When Fm$\bar{3}$m CoSi$_2$(111) on a R$\bar{3}$m Sb$_2$Te$_2$Se(0001) substrate, coincidence cell 2 is calculated with r2SCAN+rVV10 (remark: this method failed a lab check: work of separation), the work of separation is 0.438 J/m2.

We ran r2SCAN+rVV10 on R$\bar{3}$c NaNO$_3$(10$\bar{1}$1) on a P3$_2$21 SiO$_2$(10$\bar{1}$0) substrate and found that its shortest film–substrate distance is 1.73 Å.